Calculated properties

Formula	Symmetry	Case	lab value	Theory	Remark	Result
reaction Ru(C2H5)Cp(CO)2* + O* → Ru(C2H5)Cp(CO)* + CO2* on Ru(0001)	-	-	-	harmonic transition-state theory on r2SCAN+rVV10//rev-vdW-DF2	the same calculation in rev-vdW-DF2 missed its lab check on barriers; the saddle is only one stage's, and another may be higher; DFT didn't follow the whole path	log10 of the forward rate constant in s⁻¹ (200 °C, per site at unit coverages) -5.2; log10 of the forward rate constant in s⁻¹ (300 °C, per site at unit coverages) -2.1; log10 of the forward rate constant in s⁻¹ (400 °C, per site at unit coverages) 0.0; log10 of the backward rate constant in s⁻¹ (300 °C, per site at unit coverages) 4.0
AlN(0001), with NH2 on three in four of the top Al atoms and NH3 on the rest	-	reaction N-H* + Ru(acac)2(CO)2 → N-Ru(acac)(CO)2* + Hacac (Ru(acac)2(CO)2 = bis(acetylacetonato)dicarbonylruthenium), 1.00 nm² cell	-	optB88-vdW//r2SCAN+rVV10	not checked against measurements; the polar slab has an unscreened field	reaction energy (from the separated reactants to the adsorbed products) 0.19 eV; reaction energy (from the separated reactants to the separated products) 0.92 eV; reaction energy (from the separated reactants to the separated products, with the surface annealed) -0.28 eV; desorption energy of the gaseous product 0.73 eV
wurtzite AlN with Sc on 41.7% of the cation sites	-	(0001) film at +2% biaxial strain, one quasi-random Al28Sc20N48 cell, uniform polarization reversal through the layered hexagonal structure	-	LDA	not checked against measurements	switching barrier 16.7 meV per formula unit; energy of the reversed state relative to the start, with the dopants left in place -1.3 meV per formula unit
sinoite (disilicon dinitride oxide)	-	antisite O on the N sublattice (ON), charge -2, spin 1/2, about C1 symmetry, nucleus: Si with 2 O at 1.66 to 1.78 Å and 2 N at 1.80 to 1.82 Å, with the most spin	-	r2SCAN on HSE06 geometries	this charge is never the stable one	net spin on the atom (in its Voronoi cell) 0.278 electrons
dissociation of adsorbed CH3CH into CH3C* and H* on Si-terminated TaSi2(10-12)	-	-	-	RPBE//rev-vdW-DF2	not checked against measurements	reaction energy (each species adsorbed separately) -0.05 eV
free-standing (111) slab of polar orthorhombic (Pca21) Hf0.5Zr0.5O2 with 2 cation layers	-	clean slab, polar axis along c, alternating Hf/Zr layers, in-plane lattice constants optimized, areas and face polarity labels taken from the as-cut slab	-	HSE06 on r2SCAN+rVV10 geometries	not checked against measurements; the film left that phase as it relaxed, and what it became depends on the search	excess energy per surface area (mean of both faces, relative to the crystal) 0.833 J/m²; energy relative to the bulk monoclinic (P21/c) phase 656.5 meV per cation; vacuum level at the polarization's positive face minus that at its negative face -0.41 eV
amorphous InGaZnO4 of low density (5.24 g/cm³)	-	O atom (bonded to 1 In, 1 Ga and 1 Zn; 3.92 Å from the defect) at an O vacancy holding one H (charge +1; as H on metal; the missing O was bonded to 1 Ga and 2 Zn; nearest metals Ga at 1.6 Å, Zn at 2.0 Å, Zn at 2.1 Å, Zn at 3.4 Å and Ga at 3.6 Å)	-	HSE06 on r2SCAN geometries	such values missed their lab check; a learned potential made the glass	quadrupole coupling C_Q of ¹⁷O 2.88 MHz
monoclinic ZrO2	P21/c	interstitial Zr, charge -1, spin 1/2, about C1 symmetry, nucleus: Zr with 7 O at 2.04 to 2.34 Å, 4.19 Å from the atom with the most spin	-	r2SCAN on HSE06 geometries	not checked against measurements	quadrupole coupling eQVzz/h of ⁹¹Zr -21.7 MHz
α-quartz silicon dioxide	-	S-for-O substitution next to a missing O atom (SO–VO), overall spin moment 0 μB when the defect charge is 0, 1 μB when it is -1	-	HSE06	the same atoms are lower as another defect; from an extrapolated curve; such barriers missed their lab check, and real ones can be far lower	classical capture barrier from the configuration-coordinate curves (electron capture at charge 0) 0.31 eV; Marcus capture barrier (electron capture at charge 0) 0.30 eV
cubic Y2O3	Ia-3	interstitial P	-	G₀W₀@r2SCAN + r2SCAN relaxation energies	a lower state may be missing; an unsure finite-size correction; the host's gap may be too narrow; not converged with the cell's size; not checked against measurements	transition level above valence band (+3/+1) 3.54 eV
cubic gallium(III) arsenide	-	O interstitial (O_{i}), defect conc. 1E20/cm³, charge 0	-	r2SCAN + T-matrix and Boltzmann transport	this method missed its lab check; rough, as an atom is too loosely held to be harmonic; its structure depends on the supercell's size	lattice thermal conductivity at 300 K (free paths limited by boundaries to 20 nm) 6.10 W/(m K); lattice thermal conductivity at 300 K (free paths limited by boundaries to 100 nm) 12.5 W/(m K); lattice thermal conductivity at 300 K (free paths limited by boundaries to 1000 nm) 21.8 W/(m K)
hafnium dioxide (HfO2)	Pca2_1	As-for-O substitution (AsO), at the 4a Wyckoff position with 3 Hf + 1 O neighbours, average distance 2.21 Å	-	r2SCAN with HSE06 band edges	a charge may not be stable; this method missed its lab check on levels	zero phonon line (hole capture at charge -1) 3.29 eV; relaxation energy (hole capture at charge -1) 1.04 eV; mean phonon energy (hole capture at charge -1) 50 meV; classical barrier to nonradiative capture (hole capture at charge -1) 1.22 eV; emission width at 300 K (hole capture at charge -1) 0.62 eV
TlSr2CaCu2O7	P4/mmm	-	a = 3.794, c = 12.133 Å	r²SCAN	-	lattice constant a 3.735 Å; lattice constant c 12.136 Å
acetic acid adsorbed on a free monolayer of WS2	-	coverage 0.72 per nm², intact	-	rev-vdW-DF2//r2SCAN+rVV10	not checked against measurements	adsorption energy (negative if bound) -0.28 eV
bare Mo(110)	-	Pt atom (in C8H13Pt; bonded to 3 C, and to 3 Mo of the surface) of the adsorbed product of the step Pt(MeCp)Me3 → Pt(MeCp)Me2* + Me*, coverage 0.89 per nm²	-	RPBE ΔSCF on r2SCAN+rVV10 geometries	not checked against measurements; the product may have lower forms; less sure for a transition metal in a compound	core-level Pt 4f7/2 binding-energy shift (relative to Pt bonded to 8 C in gaseous Pt(MeCp)Me3, after adding the adsorbate-free surface's work function) -2.19 eV
bare GaAs (001) face with the α variant of the centered 4×4 reconstruction	-	neutral C atom on As's site, slab model with a 1.28 nm² lateral cell	-	HSE06-D3(BJ)//r2SCAN+rVV10	r2SCAN+rVV10 missed its lab check; its electronic state is in doubt; may include the trapping of the dopant's carrier	segregation energy from the eighth atomic layer to the sixth atomic layer (negative if favourable) 0.03 eV